Simulation summary

We ran LDA (VWN) on hexagonal TaW3C2 (P63/mmc, no. 194) (pressure: 12 GPa) and found that its density of states within about 0.4 eV of the Fermi level is 0.663 states/eV per atom.